DFT results

LAK on r²SCAN geometries gives an O atom (bonded to 2 In and 1 Ga at 1.86 to 2.05 Å) in amorphous InGaZnO4 of low density (4.75 g/cm³) (defect-free, quenched sample 7) (remark: such values missed their lab check; a learned potential made the glass) a ¹⁷O quadrupolar coupling constant C_Q of 5.01 MHz. LAK on r²SCAN geometries predicts that an O atom (bonded to 3 Ga at 1.84 to 1.96 Å) in a-InGaZnO (In:Ga:Zn = 2:2:1) (pristine, quenched model 1) (remark: such values missed their lab check; a learned potential made the glass) has a ¹⁷O quadrupolar coupling constant C_Q of 4.75 MHz.